Computed values

At the HSE level, orthorhombic Mn2Al (Fmmm, orthorhombic) shows a density of states within about 0.4 eV of the Fermi level of 0.654 states/eV per atom.
According to r²SCAN, the (110) cubic Nb2CrMn surface (Fm-3m, cubic) (10.8 Å slab) has a work function of 4.46 eV.
At the GGA-PBEsol level, a neutral F interstitial in Na2ScAgF6 (R3) (30-atom cell, from the pure elements) shows a formation energy of -0.94 eV.
At the GGA-PBEsol level, a (101) slab of BaPt4Al4 (slab thickness of about 8 Å, indexed in the ordered cell, Al atoms nearest the surface replaced with In) shows a density of states within about 0.2 eV of the Fermi level of 0.484 states/eV per atom.
According to GGA-PBEsol, the (110) cubic ScNi surface (Pm-3m, cubic) (4.4 Å slab) has a surface energy of 1.37 J/m².
According to HSE, a N dopant on an O site (site 2 of 3) in orthorhombic BaO6Cl2 (Fdd2, orthorhombic) (1 of 24 replaced) has a substitution energy of 4.49 eV.
At the r²SCAN+SOC level, a Si dopant on a Sb site in rhombohedral In5NAs3Sb (R3m, rhombohedral) (1 of 4 replaced) (remark: doubtful: it includes the strain energy of another functional's geometry) shows a substitution energy of 0.70 eV.
According to HSE, the (101) tetragonal ZrPd5In4 surface (P4/mmm, tetragonal) (13.0 Å slab) (remark: doubtful: it includes the strain energy of another functional's geometry) has a surface energy of 1.38 J/m².
According to r²SCAN+D4, the (100) surface of Cd2ZnS2Te (Imm2) (4.1 Å film) has a surface energy of 0.38 J/m².
According to GW (G0W0 from r²SCAN), KYSiSe4 (P21) has a calculated band gap of 3.79 eV.
At the r²SCAN level, a neutral Co vacancy in tetragonal IrCo (I4_1/amd, tetragonal) (36-atom simulation cell) (remark: doubtful) shows a net spin moment of the cell of 31.64 μB.
According to PBEsol+DMFT, a neutral Cr vacancy (site 2 of 2) in Cr2NbMoN4 (P3m1) (32-atom cell) has a largest lasting moment of a d shell in the paramagnet of 2.017 μB and a largest instantaneous moment of a d shell of 2.547 μB.
At the BEEF-vdW level, the (001) tetragonal YbFe4Ge2 surface (P4_2/mnm, tetragonal) (9.4 Å slab) shows a work function of 4.32 eV.
At the r²SCAN level, a Cd dopant on an In site in hexagonal Hf3InN2 (P6_3/mmc, hexagonal) (1 of 6 replaced) shows a substitution energy of 0.68 eV.
At the HSE level, the (100) monoclinic Pd3Au2AgSn6 surface (C2/m, monoclinic) (19.8 Å slab) shows a density of states within about 0.2 eV of the Fermi level of 0.307 states/eV per atom.
According to PET-OMAD-S (machine-learned potential), a Ge dopant on an Al site in trigonal InAl2 (P-3m1, trigonal) (1 of 18 replaced) has a substitution energy of 0.11 eV.